Simulation summary

orthorhombic Al4Ba2Si3Ge (C222) / HSEsol / density of states within about 0.4 eV of the Fermi level 0.265 states/eV per atom
trigonal InAuCuBi intermetallic (P3m1) / PET-MAD-S 1.6 (machine-learned potential) / formation energy -0.06 eV per atom
tetragonal potassium tantalum nitride KTaN2 (I-42d) / r2SCAN+rVV10 / volume 18.0 Å³ per atom
tetragonal Zr6AuAg intermetallic (I4/mmm), neutral point defect V_Au, supercell of 32 atoms / r²SCAN / density of states within about 0.4 eV of the Fermi level 0.833 states/eV per atom
orthorhombic scandium hafnium nitride Sc4HfN5 (Immm) / GGA-PBEsol / formation energy -2.10 eV per atom
tetragonal Ti2TaZn intermetallic (P4/mmm), (110) surface plane, 9.1 Å thick film / AM05 (remark: doubtful: it includes the strain energy of another functional's geometry) / surface energy 2.31 J/m²
tetragonal Ca2Pt4Zn3Ga intermetallic (P-4m2), neutral point defect V_Pt (site 1 of 3), 30-atom supercell, referenced to the pure elements / HSE (remark: doubtful: it includes the strain energy of another functional's geometry) / formation energy 1.63 eV
tetragonal Fe2Pt9Ag intermetallic (P4/mmm), neutral point defect V_Pt (site 1 of 4), supercell of 48 atoms / PBEsol+DMFT / largest lasting moment of a d shell in the paramagnet 2.867 μB / largest instantaneous moment of a d shell 3.016 μB